At the r2SCAN level, BaNiAs (Pnma) shows a volume of 24.5 A^3/atom.
At the r2SCAN level, tetragonal Cs2 F4 Mg1 (I4/mmm) shows a theoretical band gap E_g of 7.31 eV.
According to r2SCAN, the (110) surface of La2MgGe2 (P4/mbm) has a surface energy per unit area of 1.13 J/m².
At the diode avalanche simulation with ionisation coefficients from HSE06-matched PBE bands and PBE phonons level, Ga4As3P with a thickness of 0.5 µm and a doping concentration of 1 × 10¹⁵ cm⁻³ shows a reverse bias at breakdown of 20.7 V.
At the DD-RSH-CAM with spin-orbit coupling level, Cs2KBiCl6 (P21/c) shows a theoretical minimum direct energy gap less the fundamental gap with the dielectric-dependent range-separated hybrid DD-RSH-CAM of 0.02 eV.
At the r2SCAN level, the (031) surface of LaPdGe (Imm2) shows a surface energy per unit area of 0.91 J/m².
At the learned potential, on a structure that it relaxed and DFT didn't level, the (010) facet of orthorhombic Ir1 Mg3 Pd2 (Cmmm) shows a ΔE_ads of C* (MLFF energy, MLFF-optimised geometry) of 3.65 eV, a ΔE_ads of CH3 (ML potential for both geometry optimisation and energy) of 0.67 eV and a ΔE_C* − ΔE_CH3* (ML potential, structure optimized with the same potential) of 2.98 eV.
According to HSE06, monoclinic praseodymium pentaphosphide (PrP5) (P21/m) (remark: 4f levels left out) has a theoretical E_g^dir of 1.43 eV.